DFT (PBEsol) gives C15 ZrZn$_{2}$ an electronic mean free path λ at T = 300 K weighted by contribution to the current of 6.9 nm and a transport spin polarization P (majority minus minority) of 41 %.
r2SCAN meta-GGA gives chalcopyrite MgSnP$_{2}$ (remark: signs depend on the cell's orientation) a lattice contribution to the linear electro-optic coefficient r$_{63}$ of 0.65 pm/V and a lattice contribution to the linear electro-optic coefficient r$_{41}$ of 0.54 pm/V.